| formula | symmetry | system | method | remark | result |
|---|---|---|---|---|---|
| low-density a-InGaZnO4 (ρ = 5.24 g/cm³) | - | Ga atom (bonded to 4 O; 3.98 Å from the defect) at an O vacancy (charge +2; the missing O was bonded to 1 In and 2 Zn; nearest metals Zn at 2.2 Å, In at 2.4 Å, Zn at 3.0 Å, Ga at 3.1 Å and Ga at 3.2 Å) | LAK on r²SCAN geometries | such values missed their lab check; a learned potential made the glass | ⁷¹Ga C_Q -15.7 MHz |
| complex of one oxygen vacancy and 2 hydrogen atoms near the a-Al2O3/a-InGa3Zn2O8 interface | - | distance from interface 1 into the amorphous InGa3Zn2O8: 0.3 Å | DFT-HSE06 | one site in one model; this method missed its lab check | A_iso(1H) of the atom with the highest spin population, q = +1 1007.0 MHz |
| 4H-carborundum | - | V_{C}-Ti_{Si}, 4H polytype, charge +1, spin 1/2, on the hexagonal site of C and the quasi-cubic site of Si, about Cs symmetry, nucleus: C with 4 Si at 1.88 to 1.90 Å, 5.74 Å from the atom with the most spin | r²SCAN on HSE06 geometries | in a test radical the isotropic part was over 25% off the all-electron value | isotropic ¹³C hyperfine coupling constant 9.41 MHz; b(¹³C) (where A∥ = a + 2b) 1.36 MHz |
| a-Al2O3 (7.2 OH/nm²) | - | reaction O-H* + Hf(NMe2)4 → O-Hf(NMe2)3* + HNMe2 (Hf(NMe2)4 = tetrakis(dimethylamido)hafnium) at a full inhibitor layer of acetylacetone (enol) (bound by Hacac + OH* → C5H7O2* + H2O; 3.6 per nm²), less one molecule per cell,, lateral cell area: 1.11 nm² | optB88-vdW//r²SCAN+rVV10 | not checked against measurements; an unconfirmed saddle; one patch of a glass that a learned potential made; the slab has a lower form | apparent activation energy relative to the separated reactants 0.35 eV; energy barrier with respect to the adsorbed state 1.42 eV |
| A15 trimolybdenum silicide | Pm-3n, cubic | at the r2SCAN equilibrium geometry | PBEsol + Boltzmann transport with a constant mean free path | not checked against measurements | transverse orbital magnetoresistance Δρ/ρ at Bλ = 100 T nm (averaged over three axes) 1.6 %; transverse orbital magnetoresistance Δρ/ρ at Bλ = 1000 T nm (averaged over three axes) 35 %; orbital LMR at B × MFP = 100 T nm (mean of three axes) 0.24 %; orbital LMR at B × MFP = 1000 T nm (mean of three axes) 3.0 % |
| perovskite SrTiO3 with 5 Ca for Sr in 8 formula units | - | one quasi-random cell, stress-free, space group Pm, pseudocubic axes a ≤ b ≤ c | DFT-PBEsol | the same calculation in r2SCAN+rVV10 missed its lab check; the perovskite cell's tilts and polarity may come from its cation order; the cell is polar, so this may be a frozen ferroelectric's response; omits the quantum motion that keeps real SrTiO3 non-polar | a-axis soft-mode frequency 70 cm⁻¹; polar soft-mode frequency ω_SM along b 79 cm⁻¹; soft-mode frequency along the c axis 97 cm⁻¹; soft-mode fraction of the ionic dielectric tensor component ε_ion,aa 0.94; soft-mode share of the b-axis lattice permittivity 0.20; relative weight of the soft mode in the phonon part of the permittivity (E ∥ c) 0.13 |
| PF3/Rh(111) | - | - | detailed balance with unit sticking on optB88-vdW//rev-vdW-DF2 | the same calculation in rev-vdW-DF2 missed its lab check on binding energies | log10(k_des/s⁻¹) at 200 °C -1.8; log10(k_des/s⁻¹) at 300 °C 1.4; log10(k_des/s⁻¹) at 400 °C 3.6 |
| clean Cu2O(111) slab | - | reaction Cu(acac)* + H* (on O) → Cu vacancy holding 1 H + Cu(acac)(g) at a top Cu atom (originally bonded to 1 O), lateral cell area of 1.24 nm² | rev-vdW-DF2//r²SCAN+rVV10 | not checked against measurements; its electronic state is in doubt | desorption energy (E_des) of the etch product 2.52 eV |
| gas-phase dissociative ionization e⁻ + TiCp(OH) → TiCp + OH⁺ + 2 e⁻ | - | - | CCSD(T)//ωB97X-D3(BJ) | not checked against measurements; a ground state's spin is unsure | thermochemical reaction threshold ΔE(0 K) 18.54 eV |
| gaseous InMe3(OH2) | - | name: aquatrimethylindium | r²SCAN-D4//ωB97X-D3(BJ) | not checked against measurements | vertical IE 8.26 eV; adiabatic IE 7.27 eV; adiabatic electron affinity (optimised anion fragmented but still loosely held together) 0.31 eV; VDE (fragmented anion, loosely held together) 1.44 eV |
| dissociation of adsorbed C2H6 into 2 adsorbed CH3 on Si-terminated PtSi(011) (lattice parameters b < a < c) | - | - | RPBE//rev-vdW-DF2 | the reactant is unbound in this method, so this means little | E_a from the adsorbed reactant 1.88 eV |
| step Si3H8* + F* → SiH3SiH2SiH2* + HF* on NbSi2(10-12) with Si termination | - | - | harmonic transition-state theory on rev-vdW-DF2 | this method missed its lab check on barriers; a lower path, on which other bonds change too, may exist; only an estimate, as no saddle converged | log10 of the forward rate constant in s⁻¹ at 200 °C, per site at unit coverages -4.0; log10 of the forward rate constant in s⁻¹ at 300 °C, per site at unit coverages -0.9; log10 of the forward rate constant in s⁻¹ at 400 °C, per site at unit coverages 1.2; 300 °C reverse rate constant per site at unit coverages, log10(k/s⁻¹) 4.5 |
| ordered Hf0.5Zr0.5O2 | Pc, monoclinic | O_{i}-O_{i}, polar orthorhombic phase, Hf and Zr in alternate (001) planes, charge +1, spin 1/2, about C1 symmetry, nucleus: Hf with 8 O at 2.05 to 2.36 Å, 2.19 Å from the atom with the most spin | DFT-HSE06 | this charge is never the stable one; the isotropic part lacks core polarization | smallest-magnitude principal value of the ¹⁷⁷Hf hyperfine tensor -8.50 MHz; ¹⁷⁷Hf principal hyperfine coupling constant (middle by magnitude) -8.91 MHz; hafnium-177 hyperfine interaction tensor eigenvalue farthest from zero -9.72 MHz |
| SiGe (F-43m) with a substitutional phosphorus concentration of 1.5×10²¹ cm⁻³ (6.25% of the germanium sublattice) | - | ordered alloy, neutral dopants in a periodic supercell, undoped r2SCAN lattice parameters, without SOC | HSE06 on r²SCAN geometries | not checked against measurements | impurity scattering potential for electrons (rms matrix element times cell volume) at q = 1.13 Å⁻¹ and 0.07 eV from the conduction band edge 14 eV Å³ |
| germanium | - | Ag_{Ge}, total magnetic moment 2 μB for q = -1 and 1 μB for q = -2 | DD-r²SCAN | the spin is unsure; from an extrapolated curve; such barriers missed their lab check, and real ones can be far lower | classical electron capture barrier at charge -1 from the configuration coordinate diagram 0.02 eV |
| α-cristobalite SiO2(101) with 4.9 single silanols per nm² | - | reaction O-H* + SiMe3(NC4H8) → O-SiMe2(NC4H8)* + CH4 (first ligand exchange), 1.63 nm² cell | r²SCAN+rVV10 | - | net charge of the reacting O atom from Bader analysis of the transition state -1.57 e; net charge of the reacting H atom from Bader analysis of the transition state 0.23 e; net charge of the reacting Si atom from Bader analysis of the transition state 2.96 e; net charge of the reacting C atom from Bader analysis of the transition state -0.46 e |
| interstitial H near the interfaces of the HfO2/SiO2 stack on Si(001) | - | 0.2 Å into Si from interface 1, upper Si(001)/SiO2 interface, 2 Si bonds at q = +1, 1 Si bonds at q = -1 | DFT-HSE06 | one site in one model | net spin magnetic moment in charge state -1 0.00 Bohr magnetons; nearest-neighbour distance of the H atom (H–Si), q = -1 1.552 Å; IAO charge of the H atom, charge state -1 -0.23 e |
| β-trisilicon tetranitride | P63/m, hexagonal | S_{N}, charge -2, spin 1/2, on the N site with 3 Si at a mean 1.74 Å, about C1 symmetry, nucleus: S with 2 Si at 2.21 to 2.22 Å, part of the defect, 2.21 Å from the atom with the most spin | DFT-HSE06 | this charge is never the stable one; the isotropic part lacks core polarization | isotropic ³³S hyperfine constant 4.16 MHz; ³³S anisotropic hf interaction constant b (A_parallel = a_iso + 2b) 14.4 MHz |
| TiCl3(OSiH3) → TiCl2(OSiH3) + Cl (gas phase) | - | - | ωB97M-V//ωB97X-D3(BJ) | not checked against measurements | bond cleavage energy at 0 K 3.76 eV |
| a-InGaZnO (In:Ga:Zn = 1:1:2) | - | Zn atom (bonded to 4 O; 3.95 Å from the defect) at an O vacancy (charge 0; the missing O was bonded to 1 In and 2 Ga; nearest metals Ga at 1.5 Å, Ga at 1.6 Å, In at 2.3 Å, Zn at 3.1 Å and Ga at 3.4 Å) | DFT-r2SCAN | such values missed their lab check; a learned potential made the glass | ⁶⁷Zn NQCC (C_Q) -25.7 MHz; η (EFG) 0.33 |
| bulk HfF4 | C2/c | etch reaction HfF4(s) + NH3(g) → HfF4(NH3)(g) | HSE06-D3(BJ)//r²SCAN+rVV10 | only r2SCAN+rVV10 has a lab check's verdict | overall reaction energy per removed atom 1.32 eV |
| Ag at the coincidence boundary between Cu (001) and TiN (001) | - | area per solute 0.83 nm², supercell with 13:9 surface cells, rotation angle 33.7°, in-plane strains in TiN of 1.5% and 1.5% | DFT-PBEsol | the same calculation in r2SCAN missed its lab check; an idealized interface, with no sites tried inside the TiN | Rice-Wang strengthening energy per solute atom (positive = strengthening, negative = embrittling), solute remaining on the Cu surface -0.28 eV |
| gas-phase dissociative attachment (e + GeH(SiH3) → SiH3⁻ + GeH) | - | - | CCSD(T)//ωB97X-D3(BJ) | not checked against measurements | thermochemical reaction threshold ΔE(0 K) 1.03 eV |
| zincblende Si0.5Ge0.5 | - | H_{i}-P_{Ge}, an ordered alloy, charge 0, C3v symmetry, atom: the defect's P, with 3 Si as neighbours | DFT-r2SCAN | - | largest eigenvalue of the on-site force-constant matrix (all other atoms held fixed) 12.0 eV/Å²; self-force constant along the middle principal axis with the rest of the lattice frozen 11.9 eV/Å²; self-force constant along the softest principal axis with the rest of the lattice frozen 6.71 eV/Å² |
| T-phase (P42/nmc) ZrO2 (101) film with 5 layers of metal ions and vacuum on both sides | - | hkl in the 3.6 × 3.6 × 5.2 Å cell setting, NH-for-O substitution at 2 per 45 Å² on each face | PBEsol on r²SCAN+rVV10 geometries | not checked against measurements; sensitive to the arrangement of H | absolute difference in E_vac between the top and bottom surfaces 0.00 eV |
| a-InGaZnO (In:Ga:Zn = 1:1:4) | - | O atom (bonded to 1 In and 3 Zn; 3.77 Å from the defect) at interstitial H (charge +1; as a hydroxyl; nearest metals Zn at 2.5 Å, In at 2.6 Å, Ga at 2.7 Å, In at 2.8 Å and Zn at 2.9 Å) | DFT-r2SCAN | not checked against measurements; a learned potential made the glass; without the cell's charged background, about 0.2 eV higher per unit of positive charge; with the core hole its sign may differ | O 1s XPS binding energy shift (initial-state approximation) referenced to the mean of all O sites in the defect-free film -0.34 eV; O 1s binding energy shift without final-state effects, relative to the same atom in the absence of the defect -0.11 eV |
| dissociative (e,2e) reaction of gas-phase Si2HCl5 leading to neutral SiCl3SiHCl and the Cl⁺ ion | - | parent molecule: pentachlorodisilane | PBE0-D3(BJ)//ωB97X-D3(BJ) | not checked against measurements | thermochemical reaction threshold ΔE(0 K) 17.46 eV |
| InP (F-43m) with a substitutional germanium concentration of 1.2×10²¹ cm⁻³ (6.25% of the phosphorus sublattice) | - | periodic dopants (q = 0), undoped r2SCAN+rVV10 cell | DFT-r2SCAN | the same calculation in HSE06 missed its lab check | SOC-induced change in optical effective mass (undoped host, rigid bands, same hole concentration) 4 % |
| surface reaction AlFI* → AlF* + I* on the Al-terminated γ-TiAl(110) surface | - | - | r²SCAN+rVV10//rev-vdW-DF2 | this method puts whole depositions too far uphill; the slab's lower magnetic state isn't used | surface reaction energy ΔE, each adsorbate in its own cell 0.33 eV |
| amorphous In-Zn mixed oxide with a molar In-to-Zn ratio of 1:5 | - | O atom (bonded to 1 In and 3 Zn; 3.50 Å from the defect) at an O vacancy (charge 0; the missing O was bonded to 1 In and 3 Zn; nearest metals Zn at 1.6 Å, Zn at 1.7 Å, In at 2.2 Å, Zn at 2.6 Å and Zn at 3.1 Å) | HSE06 on r²SCAN geometries | such values missed their lab check; a learned potential made the glass; the sign means little, as η is near 1 | electric quadrupole coupling constant C_Q of the O-17 nucleus -4.09 MHz |
| an O vacancy near the interface of amorphous HfO2 on amorphous In3GaZn2O8 | - | 0.1 Å into the amorphous HfO2 from interface 2, at a site bonded to 2 Hf + 1 Zn | TASK | one site in one model; one charge is only metastable; a nearby site is lower; a lower state of another sort isn't counted; a lower structure may be missing; the same calculation in HSE06 missed its lab check | (+2/0) charge transition level above the a-In3GaZn2O8 VBM 3.14 eV |
| aqueous speciation reaction [WO2(C2H4NO2)(OH)(H2O)] + C2H5NO2 = [WO2(C2H4NO2)(C2H5NO2)(OH)] + H2O | - | ligand, in any protonation state: glycinate | ωB97M-V/SMD//B3LYP-D4 with 12 explicit outer waters | not checked against measurements, and ωB97M-V/SMD's mean absolute error on binding constants is 1.8 log units | logarithm of the equilibrium constant (log_10 K) at 25 °C -2.1; standard Gibbs free energy of reaction at 25 °C 11.9 kJ/mol |